Simulation summary

When the magnesium cadmium zinc oxide MgCd2ZnO4 (space group P3m1, No. 156) is calculated with r²SCAN, the mean electron mass is 0.17 electron masses.
When KGaPH (space group P3m1) is calculated with LDA, the mean electron mass is 0.15 electron masses.
When Mg3Se2Te (space group I-4m2, No. 119) is calculated with PBEsol, the mean electron mass is 0.19 electron masses.
When CdNiC2O6 (space group R-3) is calculated with r²SCAN (remark: doubtful), the mean electron mass is 6.62 electron masses.